Simulation summary

Within r2SCAN meta-GGA, BeC3N2 [P21] is found to have a density of 2.57 g/cm³, a cohesive energy of 6.37 eV/atom and a states at Fermi level of 0.019 per eV per atom.

sulvanite-type Cu3TaS4 [P-43m] was studied in DFT (PBE), where its net moment equals 0.00 μB per atom.

Li7N2Cl [R-3m] was studied in HSE06 hybrid DFT, where its volume equals 11.7 Å³ per atom.

CsCrF6 [R-3m] was studied in r²SCAN+U, where its energy of formation equals -2.63 eV per atom.

KPF6 [R-3] was studied in r²SCAN0, where its net moment equals 0.00 μB per atom.

chromium titanium oxide (CrTiO4) [I41md] was studied in r²SCAN+U, where its density equals 4.55 g/cm³ and its states at Fermi level equals 0.037 per eV per atom.

Within r²SCAN+rVV10, silver beryllium indium telluride (AgBe2InTe4) [I-42m] is found to have a net moment of 0.00 μB per atom.

Within DFT (PBE), barium lanthanum scandium oxide (BaLaScO4) [I4mm] is found to have a volume of 15.6 Å³ per atom.